monoclinic GaScAl₂N₄ in Pm
functional: DFT (PBE)
direction-averaged hole mass mh (harmonic mean): 2.927 m_e

monoclinic Sn₂MoWO₁₀ in Pm
functional: PET-OMAD-S (machine-learned potential)
bulk modulus B: 28 GPa

tetragonal LaSi₂TaO₈ in I-4m2
functional: DFT (r2SCAN)
E_f: -3.1 eV per atom

tetragonal Mo₄AlS₈ in I-4m2, bromine substituting for sulfur (Br_S) (3-fold site), 1/16 substitution
functional: DFT (r2SCAN)
cell length a: 6.931 Å
lattice parameter c: 9.802 Å
average distance from the impurity site to the 3 nearest atoms: 2.487 Å
relative change in volume per atom: 0.733 %

tetragonal W₂S₅O in I4/mmm
functional: DFT (r2SCAN)
density ρ: 4.921 g/cc
average nearest-neighbour interatomic distance: 2.177 Å
cell length a: 6.620 Å
lattice parameter c: 8.378 Å
average bond length from O to its 2 closest atoms: 1.921 Å
average bond length from S to its 2 closest atoms: 2.331 Å

trigonal Cd₅MgS₅Se in P31m
functional: DFT (PBEsol)
average volume per atom: 25 Å^3/atom

rhombohedral Ga₂Al₂SbAs₃(11-20) surface in R3m, slab thickness = 10.4 Å
functional: DFT (PBE)
ionization potential: 4.9 eV

θ-Al2O3 in C2/m, (100) surface, 17.4 Å film
functional: DFT (PBE)
conduction band minimum below the vacuum level: 2.5 eV
experimental value: Al2O3 (amorphous): electron affinity = 3 eV

corundum-type In2O3 in R-3c, (0001) surface, 9.7 Å film
functional: revPBE
remark: doubtful: it includes the strain energy of another functional's geometry
surface energy γ: 1.0 J m⁻²

NaCl-type TbSe
functional: DFT (PBEsol)
remark: doubtful: the average over energy may be far from the value at the Fermi level itself, and can even change the other way
near-Fermi-level density of states (DOS, window half-width ≈ 0.2 eV): 3.886 states/eV per atom

tetragonal SnO, nanosheet, 3 layers thick
functional: DFT (LDA)
cleavage energy Ecl: 0.5 J m⁻²

β-MoSi₂(0001) surface in P6₂22, slab thickness = 8.8 Å
functional: DFT (PBEsol)
electron work function: 4.3 eV
experimental value: MoSi2 (I4/mmm): work function = 4.73 eV